DFT-r2SCAN predicts that TlBiP2S6 (P21) has a rms displacement along one axis at 0 K (Tl) of 0.050 Å, a rms displacement along one axis at 0 K (Bi) of 0.042 Å, a rms displacement along one axis at 0 K (P) of 0.049 Å and a rms displacement along one axis at 0 K (S) of 0.059 Å. r²SCAN+rVV10 predicts that BaGeAs2 (I-42d, tetragonal) has a rms displacement along one axis at 0 K (Ba) of 0.044 Å, a rms displacement along one axis at 0 K (Ge) of 0.043 Å and a rms displacement along one axis at 0 K (As) of 0.047 Å. r²SCAN+U predicts that RhFeBaO6 (P312, trigonal) has a rms displacement along one axis at 0 K (Ba) of 0.039 Å, a rms displacement along one axis at 0 K (Fe) of 0.038 Å, a rms displacement along one axis at 0 K (Rh) of 0.033 Å and a rms displacement along one axis at 0 K (O) of 0.059 Å. DFT-r2SCAN gives Bi6Sr4O19 (I23, cubic) a rms displacement along one axis at 0 K (Sr) of 0.046 Å, a rms displacement along one axis at 0 K (Bi) of 0.028 Å and a rms displacement along one axis at 0 K (O) of 0.060 Å. DFT-r2SCAN gives monoclinic gallium(III) sulfide a rms displacement along one axis at 0 K (Ga) of 0.044 Å and a rms displacement along one axis at 0 K (S) of 0.053 Å. DFT-r2SCAN gives Zn2SiO4 (I-42d) a rms displacement along one axis at 0 K (Zn) of 0.042 Å, a rms displacement along one axis at 0 K (Si) of 0.041 Å and a rms displacement along one axis at 0 K (O) of 0.055 Å. DFT-r2SCAN gives CdAg2SiTeS3 (Cm, monoclinic) a rms displacement along one axis at 0 K (Ag) of 0.056 Å, a rms displacement along one axis at 0 K (Cd) of 0.049 Å, a rms displacement along one axis at 0 K (Si) of 0.050 Å, a rms displacement along one axis at 0 K (Te) of 0.042 Å and a rms displacement along one axis at 0 K (S) of 0.055 Å. DFT-r2SCAN predicts that In3PO4 (P6_3, hexagonal) has a rms displacement along one axis at 0 K (In) of 0.049 Å, a rms displacement along one axis at 0 K (P) of 0.046 Å and a rms displacement along one axis at 0 K (O) of 0.067 Å. DFT-r2SCAN gives RuPtSrO6 (P312, trigonal) a rms displacement along one axis at 0 K (Sr) of 0.043 Å, a rms displacement along one axis at 0 K (Pt) of 0.028 Å, a rms displacement along one axis at 0 K (Ru) of 0.033 Å and a rms displacement along one axis at 0 K (O) of 0.058 Å. r²SCAN+U gives CrBaAsO6 (P312, trigonal) a rms displacement along one axis at 0 K (Ba) of 0.039 Å, a rms displacement along one axis at 0 K (Cr) of 0.038 Å, a rms displacement along one axis at 0 K (As) of 0.036 Å and a rms displacement along one axis at 0 K (O) of 0.057 Å. DFT-r2SCAN gives Al5As3S3 (Pmm2) a rms displacement along one axis at 0 K (Al) of 0.052 Å, a rms displacement along one axis at 0 K (As) of 0.041 Å and a rms displacement along one axis at 0 K (S) of 0.055 Å. DFT-r2SCAN predicts that FeSr3N3 (Cmcm, orthorhombic) has a rms displacement along one axis at 0 K (Sr) of 0.041 Å, a rms displacement along one axis at 0 K (Fe) of 0.040 Å and a rms displacement along one axis at 0 K (N) of 0.063 Å. r²SCAN+rVV10 gives SrAg2SnSe4 (I222) a rms displacement along one axis at 0 K (Ag) of 0.054 Å, a rms displacement along one axis at 0 K (Sr) of 0.053 Å, a rms displacement along one axis at 0 K (Sn) of 0.040 Å and a rms displacement along one axis at 0 K (Se) of 0.048 Å. r²SCAN+rVV10 predicts that SnSO4 (P-1) has a rms displacement along one axis at 0 K (Sn) of 0.044 Å, a rms displacement along one axis at 0 K (S) of 0.045 Å and a rms displacement along one axis at 0 K (O) of 0.068 Å. DFT-r2SCAN predicts that FeGeOS (Pca2_1, orthorhombic) has a rms displacement along one axis at 0 K (Fe) of 0.053 Å, a rms displacement along one axis at 0 K (Ge) of 0.047 Å, a rms displacement along one axis at 0 K (O) of 0.065 Å and a rms displacement along one axis at 0 K (S) of 0.055 Å. DFT-r2SCAN gives CaAl2Sb2O7 (R32) a rms displacement along one axis at 0 K (Ca) of 0.051 Å, a rms displacement along one axis at 0 K (Al) of 0.046 Å, a rms displacement along one axis at 0 K (Sb) of 0.037 Å and a rms displacement along one axis at 0 K (O) of 0.061 Å. DFT-r2SCAN predicts that Na2PtF6 (sodium hexafluoroplatinate) (P321, trigonal) has a rms displacement along one axis at 0 K (Na) of 0.067 Å, a rms displacement along one axis at 0 K (Pt) of 0.036 Å and a rms displacement along one axis at 0 K (F) of 0.070 Å. DFT-r2SCAN gives TmAgSe2 (P212121) a rms displacement along one axis at 0 K (Ag) of 0.054 Å, a rms displacement along one axis at 0 K (Tm) of 0.036 Å and a rms displacement along one axis at 0 K (Se) of 0.043 Å. r²SCAN+rVV10 gives AlCl3 (aluminum chloride) (C2/m, monoclinic) a rms displacement along one axis at 0 K (Al) of 0.053 Å and a rms displacement along one axis at 0 K (Cl) of 0.055 Å. DFT-r2SCAN predicts that LaNiIO6 (P312) has a rms displacement along one axis at 0 K (La) of 0.035 Å, a rms displacement along one axis at 0 K (Ni) of 0.040 Å, a rms displacement along one axis at 0 K (I) of 0.029 Å and a rms displacement along one axis at 0 K (O) of 0.057 Å. r²SCAN+rVV10 predicts that GeAsS (Pnna, orthorhombic) has a rms displacement along one axis at 0 K (Ge) of 0.043 Å, a rms displacement along one axis at 0 K (As) of 0.044 Å and a rms displacement along one axis at 0 K (S) of 0.058 Å. DFT-r2SCAN predicts that Be2Ge2As3P (C2) has a rms displacement along one axis at 0 K (Be) of 0.066 Å, a rms displacement along one axis at 0 K (Ge) of 0.039 Å, a rms displacement along one axis at 0 K (As) of 0.039 Å and a rms displacement along one axis at 0 K (P) of 0.047 Å. DFT-r2SCAN predicts that CdGeAsP (I2_12_12_1, orthorhombic) has a rms displacement along one axis at 0 K (Cd) of 0.045 Å, a rms displacement along one axis at 0 K (Ge) of 0.041 Å, a rms displacement along one axis at 0 K (As) of 0.042 Å and a rms displacement along one axis at 0 K (P) of 0.050 Å. DFT-r2SCAN predicts that C40 tantalum disilicide (P6_222, hexagonal) has a rms displacement along one axis at 0 K (Ta) of 0.025 Å and a rms displacement along one axis at 0 K (Si) of 0.046 Å. r²SCAN+rVV10 gives ZnHgSe2 (P-4m2, tetragonal) a rms displacement along one axis at 0 K (Hg) of 0.047 Å, a rms displacement along one axis at 0 K (Zn) of 0.051 Å and a rms displacement along one axis at 0 K (Se) of 0.045 Å. r²SCAN+U predicts that InNiBi2O6 (Pc, monoclinic) has a rms displacement along one axis at 0 K (Bi) of 0.031 Å, a rms displacement along one axis at 0 K (Ni) of 0.040 Å, a rms displacement along one axis at 0 K (In) of 0.033 Å and a rms displacement along one axis at 0 K (O) of 0.059 Å. r²SCAN+rVV10 gives ZnMgSe2 (Pmn2_1, orthorhombic) a rms displacement along one axis at 0 K (Mg) of 0.060 Å and a rms displacement along one axis at 0 K (Zn) of 0.049 Å. r²SCAN+U gives Ti4YCa3O12 (Pm, monoclinic) a rms displacement along one axis at 0 K (Ca) of 0.048 Å, a rms displacement along one axis at 0 K (Y) of 0.037 Å, a rms displacement along one axis at 0 K (Ti) of 0.038 Å and a rms displacement along one axis at 0 K (O) of 0.056 Å. r²SCAN+rVV10 predicts that BaN (C2/m, monoclinic) has a rms displacement along one axis at 0 K (Ba) of 0.040 Å and a rms displacement along one axis at 0 K (N) of 0.071 Å. r²SCAN+rVV10 predicts that BiSb3Te6 (Cm, monoclinic) has a rms displacement along one axis at 0 K (Bi) of 0.039 Å, a rms displacement along one axis at 0 K (Sb) of 0.045 Å and a rms displacement along one axis at 0 K (Te) of 0.041 Å. DFT-r2SCAN gives Mn4P6ON12 (I-43m, cubic) a rms displacement along one axis at 0 K (Mn) of 0.044 Å, a rms displacement along one axis at 0 K (P) of 0.037 Å, a rms displacement along one axis at 0 K (O) of 0.056 Å and a rms displacement along one axis at 0 K (N) of 0.051 Å. r²SCAN+rVV10 gives Tl3AsS3 (R3m) a rms displacement along one axis at 0 K (Tl) of 0.048 Å, a rms displacement along one axis at 0 K (As) of 0.047 Å and a rms displacement along one axis at 0 K (S) of 0.063 Å.